Computed values

[DFT-r2SCAN] amorphous InGaZnO_x (In/Ga/Zn molar ratio 2/1/1), O atom (bonded to 3 In and 1 Zn at 2.10 to 2.15 Å), defect-free, quenched sample 7 (remark: such values missed their lab check; a learned potential made the glass; the sign means little, as η is near 1): NQCC C_Q for ¹⁷O = 2.61 MHz, asymmetry parameter η of the electric field gradient tensor = 0.97
[transition-state theory on rev-vdW-DF2//r2SCAN+rVV10] amorphous Al₂O₃ with 7.2 OH/nm², tricarbonyl(cycloheptatriene)molybdenum adsorbed on a full inhibitor layer of acetic acid (bound by AcOH + OH* → C2H3O2* + H2O; 5.4 per nm²), 1.11 nm² cell, gas at 10 Pa (remark: not checked against measurements; one patch of a glass that a learned potential made; the reference layer relaxed to a lower form; the slab has a lower form; with estimated vibrations): log10 of the equilibrium fractional coverage of the molecular (non-dissociated) precursor state at 250 °C, ignoring its reactions = -9.2
[ωB97M-V/SMD//B3LYP-D4] hydrolytic Si–N scission by the acid H₃O⁺(aq) in a Si(NH₂)₂(OH)-NHSiH₃ cluster representing silicon nitride, 3 further explicit waters, etchant at 1 mol/L, an alternative to the lowest path found, associative path (remark: this method missed its lab check; ωB97M-V's Si-N barriers are far below those from measured etch rates): largest free energy barrier at 25 °C measured from the reactants or any preceding minimum = 79.1 kJ mol⁻¹
[CCSD(T)//PBE0-D3(BJ)] the gas-phase reaction Mo(CH2CHCH2)4 → Mo(CH2CHCH2)2(CH2CHCH) + CH3CHCH2 (remark: the same calculation in ωB97M-V missed its lab check on main-group barriers): activation enthalpy at 298 K (one step) = 233.5 kJ mol⁻¹
[PBE0-D3(BJ) on r2SCAN+rVV10 geometries] amorphous organosilicate dielectric (SiCOH) containing one -CH3 group per silicon atom (simulated as Si₂₂C₂₂O₃₃H₆₆), one N2 molecule, at one cell's bottleneck, centred 1.95 Å from the nearest atom of the undisturbed glass, closest contact N to H 2.54 Å (remark: not checked against measurements; the glass is a bond-switching model; the top is approximate, as no saddle converged): activation energy of permeability (peak of the lowest-barrier path across the glass, gas-phase reference) = 0.09 eV, activation energy for diffusion, from the most stable site to the top of the easiest path through the glass = 0.28 eV
[DFT-r2SCAN] Mg segregated to the coincidence interface between Mo(001) and TiN(001), one solute atom per 0.79 nm², matched at 8:9 surface cells, rotated by 45°, TiN strained by -0.7% and -0.7% (remark: not checked against measurements; an idealized interface, with no sites tried inside the TiN): solute free-surface segregation energy, TiN fracture surface vs bulk Mo substitutional site (negative if favourable) = 0.31 eV
[HSE06-D3(BJ)//r2SCAN+rVV10] hydroxylated (-111) surface of monoclinic ZrO₂, bearing 4.5 bridging OH groups per square nanometre, reaction O-Zr(C5H5)(NMe2)2* + H2O → O-Zr(C5H5)(NMe2)(OH)* + HNMe2 (co-reactant's ligand exchange; following O-H* + ZrCp(NMe2)3 → O-Zr(C5H5)(NMe2)2* + HNMe2; the grafted Zr is bonded to two O of the surface), 1.33 nm² cell (remark: not checked against measurements; includes a rearrangement after desorption): energy needed to release the adsorbed product into the gas phase = -0.85 eV
[DFT-r2SCAN] amorphous indium gallium oxide with an atomic In:Ga ratio of 3:1, O atom (bonded to 3 In and 1 Ga; 2.92 Å from the defect) at an O vacancy (charge 0; the missing O was bonded to 3 In and 1 Ga; nearest metals Ga at 1.5 Å, In at 1.8 Å, In at 2.4 Å, In at 3.3 Å and Ga at 3.3 Å) (remark: not checked against measurements; a learned potential made the glass; with the core hole its sign may differ): initial-state O 1s binding energy relative to the average for oxygen in the defect-free film = 0.28 eV, O 1s BE shift (initial state only, same atom, defective minus pristine) = 0.07 eV
[RPBE//rev-vdW-DF2] SiO adsorbate on TaSi₂(10-12), Si-terminated (remark: the same calculation in rev-vdW-DF2 missed its lab check on binding energies): ΔG_ads (harmonic approximation, 200 °C, 10 Pa) = -0.81 eV, ΔG_ads (harmonic approximation, 300 °C, 10 Pa) = -0.56 eV, ΔG_ads (harmonic approximation, 400 °C, 10 Pa) = -0.31 eV
[HSE06 on r2SCAN+rVV10 geometries] P21/c ZrO₂ with 6.25% of the cations replaced by Ti, clamped to the polar phase's (001) plane at -1% biaxial strain, in its own lowest orientation, one quasi-random Zr30Ti2O64 cell (remark: not checked against measurements): top of the occupied states relative to that of the polar orthorhombic Pca2_1 film, anion-aligned = -0.10 eV, anion-aligned conduction band edge, with the polar Pca21 film's conduction band edge as zero = -0.02 eV
[r2SCAN+rVV10] one Ru atom on suspended single-layer 1H-WSe₂ with a pair of neighbouring V_Se in the upper face (remark: not checked against measurements): activation energy for passing through the sheet from above, starting from the landing site = 3.93 eV, E_a for penetration of the sheet from below, from the landing site = 0.99 eV
[ωB97X-D3(BJ)] gaseous CoHF2, name: difluorohydridocobalt: E_ZPE = 0.278 eV
[r2SCAN-D4//ωB97X-D3(BJ)] gas-phase dissociative electron attachment e⁻ + InMeF(dmp) → InF(dmp) + CH3⁻, dmp: 3-dimethylaminopropyl (remark: not checked against measurements): thermodynamic threshold (T = 0 K) = 2.58 eV
[HSE06 on r2SCAN geometries] amorphous InGaZnO_x (In/Ga/Zn molar ratio 5/1/6), O atom (bonded to 1 In and 2 Zn; 1.72 Å from the defect) at interstitial H (charge +1; as a hydroxyl; nearest metals In at 2.5 Å, In at 2.7 Å, In at 2.7 Å, Zn at 2.8 Å and Zn at 3.0 Å) (remark: such values missed their lab check; a learned potential made the glass): NQCC C_Q for ¹⁷O = 4.61 MHz
[DFT-r2SCAN] polar orthorhombic (Pca21) HfO₂ with Ce on 6.25% of the cation sites, clamped to the polar phase's (111) plane at 0% biaxial strain, in its own lowest orientation, one quasi-random Hf30Ce2O64 cell (remark: not checked against measurements): energy difference from the polar Pca2_1 film, E − E_film(Pca2_1) = 0.0 meV per formula unit
[HSE06 on r2SCAN geometries] am-Ga₂O₃, nearest metal to an H on metal at interstitial H (charge -1) (remark: such values missed their lab check; a learned potential made the glass; some sites aren't minima in HSE06; some sites include a lasting rearrangement of the glass; most sites probably have a lower form): mean absolute ⁷¹Ga NQCC (C_Q) across 16 sites where that atom is Ga = 25.8 MHz, smallest magnitude of the ⁷¹Ga quadrupole coupling constant C_Q over 16 sites where the metal is Ga = 6.7 MHz, largest magnitude of the ⁷¹Ga quadrupole coupling constant C_Q over 16 sites where the metal is Ga = 47.0 MHz, 1σ spread in the absolute ⁷¹Ga quadrupole coupling constant C_Q across 16 sites where the atom is Ga = 9.2 MHz, size of the quadrupole coupling C_Q of ⁷¹Ga (mean over the 9 sites where it's bonded to 3 O and 1 H) = 25.6 MHz, size of the quadrupole coupling C_Q of ⁷¹Ga (mean over the 6 sites where it's bonded to 4 O and 1 H) = 29.3 MHz